Simulation summary

ScZr₂Se in Cmcm / r²SCAN / maximum ρλ over the transport axes: 131 ×10⁻¹⁶ Ω m²
TaPd4Au4 in I4/mmm / r²SCAN / maximum ρλ over the transport axes: 20.7 ×10⁻¹⁶ Ω m²
CaCu2ZnAl in Imm2 / r²SCAN / maximum ρλ over the transport axes: 12.0 ×10⁻¹⁶ Ω m²
Ti₂Ru in Cmcm / r²SCAN / maximum ρλ over the transport axes: 15.3 ×10⁻¹⁶ Ω m²
Ba₂CuAu₃Sn₄ in P4̄m2 / r²SCAN / maximum ρλ over the transport axes: 29.3 ×10⁻¹⁶ Ω m²
Mg₂Co₃P in P6₃/mmc / r²SCAN / maximum ρλ over the transport axes: 26.9 ×10⁻¹⁶ Ω m²
Ti₃Sn in I4/mmm / r²SCAN / maximum ρλ over the transport axes: 37.6 ×10⁻¹⁶ Ω m²
La₂Pt₄Zn₅ in Fmmm / r²SCAN / maximum ρλ over the transport axes: 24.4 ×10⁻¹⁶ Ω m²
Fe₇Al₃H₂ in Cmmm / r²SCAN / maximum ρλ over the transport axes: 15.8 ×10⁻¹⁶ Ω m² / degree of transport spin polarisation: 71 %
LaZn7 in Immm / r²SCAN / maximum ρλ over the transport axes: 17.0 ×10⁻¹⁶ Ω m²
Mg₂Ir₂Ge in Immm / r²SCAN / maximum ρλ over the transport axes: 19.3 ×10⁻¹⁶ Ω m²
La₃Ni₂Cu₉ in Immm / r²SCAN / maximum ρλ over the transport axes: 32.7 ×10⁻¹⁶ Ω m²